At the r²SCAN+rVV10 level, NaAgO₂ (sodium silver oxide) (No. 63) shows a net magnetic moment of 0.00 μB per atom.
At the DFT-PBE level, Tb₂Mo₄Al₃B₆ (terbium molybdenum aluminum boride) (No. 166) shows a volume of 13.1 Å³ per atom.